First-principles data

Within rev-vdW-DF2, the reaction SiH3Cl* → SiH2Cl* + H* on Si-terminated tetragonal WSi2(112) precovered with 4.0 N(CH3)2 per nm² (1.24 nm² cell) is found to have a Si–H distance in the transition state, breaking bond of 1.63 angstrom, a magnitude of the imaginary vibrational wavenumber at the saddle point, slab kept rigid of 181 cm⁻¹, a transition-state net Bader charge of the adsorbate of -0.24 e and a zero-point energy contribution to the forward activation barrier of -0.08 eV.
Within rev-vdW-DF2, hydrogen loss from adsorbed SiHOCH(CH3)2 (SiHOCH(CH3)2* → SiOCH(CH3)2* + H*) on the Si/Ti-terminated C54-TiSi2(131) slab with bulk axes a < b < c is found to have a Si–H distance in the transition state, breaking bond of 2.83 angstrom, a magnitude of the imaginary vibrational wavenumber at the saddle point, slab kept rigid of 141 cm⁻¹, a transition-state net Bader charge of the adsorbate of -0.68 e and a zero-point energy contribution to the forward activation barrier of -0.08 eV.
SiH3Cl* → SiH2Cl* + H* over Si-terminated Mo3Si(110) in the presence of 3.7 N(CH3)2 per nm² (1.35 nm² of surface per periodic cell) was studied in rev-vdW-DF2 (remark: the layer rearranges into a higher form than its reference, and a lower one may exist; the search may have missed a lower arrangement of the layer), where its Si–H distance in the transition state, breaking bond equals 2.24 angstrom, its magnitude of the imaginary vibrational wavenumber at the saddle point, slab kept rigid equals 314 cm⁻¹, its transition-state net Bader charge of the adsorbate equals -0.64 e and its zero-point energy contribution to the forward activation barrier equals -0.06 eV.
Within rev-vdW-DF2, the reaction Si3H8* → SiH3SiHSiH3* + H* on Si-terminated CoSi2(111) precovered with 2.7 Me-amd per nm² (1.49 nm² cell, Me-amd: N,N'-dimethylacetamidinate) (remark: the layer has a lower arrangement that the search missed; the surface itself rearranges; the layer rearranges into a higher form than its reference, and a lower one may exist) is found to have a Si–H distance in the transition state, breaking bond of 1.70 angstrom, a magnitude of the imaginary vibrational wavenumber at the saddle point, slab kept rigid of 371 cm⁻¹, a transition-state net Bader charge of the adsorbate of -0.48 e and a zero-point energy contribution to the forward activation barrier of -0.12 eV.
Within rev-vdW-DF2, the reaction SiH3N(CH3)2* → SiH2N(CH3)2* + H* on Si-terminated tetragonal MoSi2(112) precovered with 1.8 C6H6 per nm² (1.65 nm² of surface per periodic cell) (remark: the barrier may be too high, as the path starts above the reactants' lowest state) is found to have a Si–H distance in the transition state, breaking bond of 1.77 angstrom, a magnitude of the imaginary vibrational wavenumber at the saddle point, slab kept rigid of 96 cm⁻¹, a transition-state net Bader charge of the adsorbate of -0.27 e and a zero-point energy contribution to the forward activation barrier of -0.10 eV.
Within rev-vdW-DF2, the reaction Si2H6* + F* → SiH3SiH2* + HF* on Si-terminated TaSi2(10-12) precovered with 15.7 F per nm² (1.53 nm² cell) (remark: the layer has a lower arrangement that the search missed; the surface itself rearranges; the layer rearranges into a lower form than its reference; the search may have missed a lower arrangement of the layer; may include a further rebuilding of the surface) is found to have a Si–H distance in the transition state, breaking bond of 1.87 angstrom, a length of the forming H-F bond in the transition state of 1.19 angstrom, a magnitude of the imaginary vibrational wavenumber at the saddle point, slab kept rigid of 795 cm⁻¹, a transition-state net Bader charge of the adsorbate of -0.14 e and a zero-point energy contribution to the forward activation barrier of -0.11 eV.
the reaction SiH4* → SiH3* + H* on Ru/Si-terminated CsCl-type RuSi(110) precovered with 13.4 O per nm² (0.97 nm² of surface per periodic cell) was studied in rev-vdW-DF2 (remark: the layer has a lower arrangement that the search missed; the surface itself rearranges; counts from the reactant's rearranged layer; the top may be too high, as its layer is in a higher form than the reactant's; may include a further rebuilding of the surface; DFT didn't follow the whole path; an earlier saddle may be higher), where its Si–H distance in the transition state, breaking bond equals 2.42 angstrom, its magnitude of the imaginary vibrational wavenumber at the saddle point, slab kept rigid equals 56 cm⁻¹, its transition-state net Bader charge of the adsorbate equals 0.00 e and its zero-point energy contribution to the forward activation barrier equals 0.00 eV.
Within rev-vdW-DF2, bond cleavage in SiH3CH3* yielding SiH2CH3* and H* on the Ni/Si-terminated (111) facet of NiSi decorated with Si adatoms at 2.6 nm⁻² (1.16 nm² of surface per periodic cell) is found to have a Si–H distance in the transition state, breaking bond of 1.79 angstrom, a magnitude of the imaginary vibrational wavenumber at the saddle point, slab kept rigid of 147 cm⁻¹, a transition-state net Bader charge of the adsorbate of -0.03 e and a zero-point energy contribution to the forward activation barrier of -0.04 eV.
Within rev-vdW-DF2, the reaction SiH3Cl* → SiH2Cl* + H* on Si-terminated NiSi2(111) precovered with 1.7 PF3 per nm² (1.15 nm² cell) is found to have a Si–H distance in the transition state, breaking bond of 1.79 angstrom, a magnitude of the imaginary vibrational wavenumber at the saddle point, slab kept rigid of 412 cm⁻¹, a transition-state net Bader charge of the adsorbate of -0.36 e and a zero-point energy contribution to the forward activation barrier of -0.09 eV.
Within rev-vdW-DF2, Si3H8* dissociation to SiH3SiHSiH3* and H* on the Co/Si-terminated CoSi(100) surface at a preadsorbed Cl coverage of 8.5 nm⁻² (1.17 nm² of surface per periodic cell) (remark: the surface itself rearranges; the layer rearranges into a higher form than its reference, and a lower one may exist; the barrier may be too low, as DFT didn't follow the whole path) is found to have a Si–H distance in the transition state, breaking bond of 2.30 angstrom, a magnitude of the imaginary vibrational wavenumber at the saddle point, slab kept rigid of 412 cm⁻¹, a transition-state net Bader charge of the adsorbate of 0.03 e and a zero-point energy contribution to the forward activation barrier of -0.03 eV.